Simulation summary

r2SCAN meta-GGA run on PdTe2Zr6 (P-62m) finished: mean Bader basin volume (Zr) = 18.4 Å³, mean Bader basin volume (Pd) = 25.8 Å³, mean Bader basin volume (Te) = 30.5 Å³
r2SCAN meta-GGA run on Mg5Rh2Y (Immm) finished: mean Bader basin volume (Y) = 18.2 Å³, mean Bader basin volume (Mg) = 9.2 Å³, mean Bader basin volume (Rh) = 49.4 Å³
r2SCAN meta-GGA run on In5IrSc (P4/mmm) finished: mean Bader basin volume (Sc) = 13.1 Å³, mean Bader basin volume (Ir) = 24.4 Å³, mean Bader basin volume (In) = 23.2 Å³
r2SCAN meta-GGA run on GdLa3O14Zr4 (R-3m) finished: mean Bader basin volume (La) = 18.1 Å³, mean Bader basin volume (Gd) = 15.0 Å³, mean Bader basin volume (Zr) = 10.1 Å³, mean Bader basin volume (O) = 14.4 Å³
r2SCAN meta-GGA run on Al5IrMg (P4/mmm) finished: mean Bader basin volume (Mg) = 5.7 Å³, mean Bader basin volume (Ir) = 41.5 Å³, mean Bader basin volume (Al) = 14.3 Å³
r2SCAN meta-GGA run on CaNi4Si4Y (P4/mmm) finished: mean Bader basin volume (Ca) = 12.4 Å³, mean Bader basin volume (Y) = 14.3 Å³, mean Bader basin volume (Ni) = 14.3 Å³, mean Bader basin volume (Si) = 16.3 Å³
r2SCAN+rVV10 run on CuIn5Se8 (C2) finished: mean Bader basin volume (Cu) = 15.6 Å³, mean Bader basin volume (In) = 21.0 Å³, mean Bader basin volume (Se) = 32.9 Å³
r2SCAN meta-GGA run on MoO5PbRb (C2/c) finished: mean Bader basin volume (Rb) = 26.7 Å³, mean Bader basin volume (Pb) = 18.8 Å³, mean Bader basin volume (Mo) = 11.6 Å³, mean Bader basin volume (O) = 18.8 Å³
r2SCAN meta-GGA run on Au8CrIn2 (Immm) finished: mean Bader basin volume (Cr) = 11.4 Å³, mean Bader basin volume (Au) = 20.3 Å³, mean Bader basin volume (In) = 15.2 Å³
r2SCAN+rVV10 run on Hf2Te3 (P21/m) finished: mean Bader basin volume (Hf) = 15.7 Å³, mean Bader basin volume (Te) = 35.9 Å³
r2SCAN meta-GGA run on PdPt9Zr2 (P4/mmm) finished: mean Bader basin volume (Zr) = 11.3 Å³, mean Bader basin volume (Pd) = 14.2 Å³, mean Bader basin volume (Pt) = 17.1 Å³
r2SCAN+rVV10 run on Na3BiO(OH)4·2H2O (P-1) finished: mean Bader basin volume (Na) = 7.9 Å³, mean Bader basin volume (Bi) = 21.9 Å³, mean Bader basin volume (O) = 16.9 Å³, mean Bader basin volume (H) = 2.1 Å³